DFT results

| Formula | Space group | Case | Theory | Remark | Formation energy [eV] |
|---|---|---|---|---|---|
| Cd3SeTe2 | Cm | neutral Cd vacancy (site 4 of 6), 36-atom cell, from the pure elements | rev-vdW-DF2 | doubtful: it includes the strain energy of another functional's geometry | 2.49 |
| YCuS2 | #14 | V_{Cu}⁰ center, vs. pure elements, 32 atoms/cell | PBEsol | - | 0.67 |